Crystal; Symmetry; Case; Functional; Energy relative to the unstrained cell [meV/atom]; Mean in-plane stress, positive in tension [GPa]
monoclinic Ca2CoLa4Ni3; Cm, no. 8; +2% equibiaxial strain in (001); PET-OMat-S (machine-learned potential); 3.717; 1.074